Simulation summary

We ran HSE06+D3 on B4TeSe3S4 (space group P1) (remark: doubtful: the cell and its end members may not have kept one structure) and found that its energy of mixing from BSeS and BTeS in the P-1 structure is 1.650 meV/atom.